Q: What does r2SCAN give for nitrogen vacancy near the Si$_{2}$N$_{2}$O/Si(001) interface (3.3 Å into the amorphous Si2N2O from interface 1, at a site bonded to 3 Si) (remark: one site in one model; shallow levels aren't counted)?
A: The stable defect charge at E$_{F}$ − E$_{V}$ = 0, with E$_{V}$ that of Si is 1 e and the thermodynamically stable charge state for E$_{F}$ at the Si CBM is 0.00 e.

Q: What does TASK give for an interstitial Fe defect in the near-interface region of model 2 of the SiO$_{2}$/Si(001) stack (1.5 Å into the Si from interface 1, bonded to 4 O at charge +2, bonded to 6 Si at charge -2) (remark: one site in one model; shallow levels aren't counted; includes a wider rearrangement of the stack; the defect moves or rebonds away from this site; a charge may be bound only by the small cell; its depth differs with its charge)?
A: The stable defect charge at E$_{F}$ − E$_{V}$ = 0, with E$_{V}$ that of Si is 2 e and the thermodynamically stable charge state for E$_{F}$ at the Si CBM is 0.00 e.

Task: estimate the r2SCAN result for an H-decorated V_Si near the Si$_{4}$O$_{5}$N$_{2}$/Si(001) interface (3.4 Å into the Si from interface 1) (remark: one site in one model; shallow levels aren't counted).
Answer: stable defect charge at E$_{F}$ − E$_{V}$ = 0, with E$_{V}$ that of Si 0.00 e and thermodynamically stable charge state for E$_{F}$ at the Si CBM -1 e

Task: estimate the TASK result for a Si monovacancy near the interface between Si$_{3}$N$_{4}$ and Si(001) (5.4 Å into the Si from interface 1, at a site bonded to 4 Si) (remark: one site in one model; shallow levels aren't counted).
Answer: stable defect charge at E$_{F}$ − E$_{V}$ = 0, with E$_{V}$ that of Si 0.00 e and thermodynamically stable charge state for E$_{F}$ at the Si CBM -2 e

Task: estimate the TASK result for interstitial O near the interfaces of HfO$_{2}$ on an interfacial SiO$_{2}$ layer on Si(001) (0.8 Å into the Si from interface 1, the upper (001) face of Si against SiO2, bonded to 2 Si at charge 0, bonded to 2 Si at charge -2) (remark: one site in one model; shallow levels aren't counted; the defect moves or rebonds away from this site; its depth differs with its charge).
Answer: stable defect charge at E$_{F}$ − E$_{V}$ = 0, with E$_{V}$ that of Si 0.00 e and thermodynamically stable charge state for E$_{F}$ at the Si CBM -2 e